B1WC gives PtSrO3 (Cmcm, #63) a calculated maximum gap around the Fermi energy of 2.542 eV and a calculated electronic gap between occupied and empty levels of 2.542 eV.
r²SCAN predicts that an In substitutional on Tl in Pd3Tl2Se4 (Fmmm, #69) (1-in-8 replacement) has a calculated maximum gap around the Fermi energy of 0.268 eV and a calculated electronic gap between occupied and empty levels of 0.268 eV.
DD-RSH-CAM predicts that a neutral Cl self-interstitial in FrIBrCl (R3m, #160) (supercell of 32 atoms) has a calculated maximum gap around the Fermi energy of 3.056 eV, a calculated electronic gap between occupied and empty levels of 3.056 eV, a net spin magnetisation per cell of 1 μ_B and a largest local magnetic moment (spin contribution) of 0.456 μ_B.
HSE03 gives an O substitutional on Br in PtCs2Cl2Br2 (Pmm2, #25) (1-in-8 replacement) a calculated maximum gap around the Fermi energy of 2.100 eV, a calculated electronic gap between occupied and empty levels of 2.100 eV, a net spin magnetisation per cell of 1 μ_B and a largest local magnetic moment (spin contribution) of 0.546 μ_B.